Simulation summary

Formula, Case, Theory, Remark, Result
clean W(100) surface, "one impact of a neutral 25 eV He atom, incident along the normal, on a line that passes 0.81 Å from W at the top and 1.67 Å from W 1.5 Å below the top, slab at 0 K", r2SCAN molecular dynamics, "one trajectory, not a mean", kinetic energy of the remaining atoms at the end of the simulation (175 fs) 2.50 eV; rise in the system's potential energy when the run ends at 175 fs 4.74 eV; cumulative energy removed by heat-bath damping at the end of the run (t = 175 fs) 0.97 eV
clean Pt(111) surface, "one impact of a neutral 6.8 eV Xe atom, impact at 30° to the surface normal on a slab at 0 K, incoming line at perpendicular distances of 0.68 and 1.95 Å from two uppermost Pt atoms", r2SCAN molecular dynamics, "one trajectory, not a mean", kinetic energy of the remaining atoms at the end of the simulation (384 fs) 1.84 eV; rise in the system's potential energy when the run ends at 384 fs 1.43 eV; cumulative energy removed by heat-bath damping at the end of the run (t = 384 fs) 1.37 eV
free sheet of graphene, "one impact of a neutral 35 eV Ar atom, incident along the normal, on a line that passes 1.10 Å from C at the top and 1.11 Å from C at the top, slab at 0 K", r2SCAN molecular dynamics, "one trajectory, not a mean", kinetic energy of the remaining atoms at the end of the simulation (182 fs) 14.26 eV; rise in the system's potential energy when the run ends at 182 fs 15.65 eV; cumulative energy removed by heat-bath damping at the end of the run (t = 182 fs) 3.59 eV